First-principles data

With r2SCAN, we obtain for the (10-10) surface of hcp Ag (space group P63/mmc) a surface energy per unit area of 0.95 J m⁻². Experiment gives Ag (Fm-3m) a mean surface energy of 1.14 J/m² (crystal-vapor).

Calculations on the (001) surface of Ni2Si (space group Pnma) (no spin) with r2SCAN yield a surface energy per unit area of 2.23 J m⁻².

With PBE, we obtain for C15 SrIr2 (111) (another termination) a surface energy per unit area of 1.23 J m⁻².

With PBE, we obtain for Ba4Bi3 (110) (space group I-43d) a surface energy per unit area of 0.39 J m⁻².

With r2SCAN, we obtain for Ba3NiCu2 (010) (space group Cmcm) (without spin polarization) a surface energy per unit area of 0.19 J m⁻².

Calculations on Sc2OsTl (110) (space group Fm-3m) with r²SCAN+rVV10 yield a surface energy per unit area of 1.45 J m⁻².

With r²SCAN+rVV10, we obtain for NaLiPtGa (111) (space group F-43m) a surface energy per unit area of 0.55 J m⁻².

With r²SCAN+rVV10, we obtain for CsCa(CN)3 (100) (space group Fm-3m) a surface energy per unit area of 0.23 J m⁻².

With PBE, we obtain for the (001) surface of CsLa6Bi3 (space group I4/mmm) a surface energy per unit area of 0.06 J m⁻².

With r2SCAN, we obtain for the (331) surface of ZrPt2Zn (space group Fm-3m) a surface energy per unit area of 1.51 J m⁻².

With r²SCAN+rVV10, we obtain for the (100) surface of Pt3O4 (space group Pm-3n) (another cut) a surface energy per unit area of 2.45 J m⁻².

With r²SCAN+rVV10, we obtain for KC2 (0001) (space group P63/mmc) a surface energy per unit area of 0.20 J m⁻².